DFT results

crystal  case  method  remark  initial-state Zn 1s core-level binding energy shift relative to the Zn average in the defect-free film [eV]  Zn 1s BE shift (initial state only, same atom, defective minus pristine) [eV]
reduced-density amorphous InGaZnO4 (ρ = 4.75 g cm⁻³)  Zn atom (bonded to 4 O; to 5 O without the defect; 2.53 Å from the defect) at interstitial H (charge -1; as a hydroxyl; nearest metals In at 2.5 Å, Zn at 2.5 Å, In at 2.8 Å, Ga at 2.9 Å and In at 3.0 Å)  r2SCAN meta-GGA  not checked against measurements; a learned potential made the glass; metals trap two of the electrons, and in HSE06 such forms are almost never as stable as charge +1; without the cell's charged background, about 0.2 eV higher per unit of positive charge; with the core hole its sign may differ  0.24  -0.05